DFT results

When a (100) surface slab of InAlO3 (~10 Å thick, indexed on the ordered crystal's axes, outermost O replaced by S) is calculated with HSE06, the EA is 4.5 eV.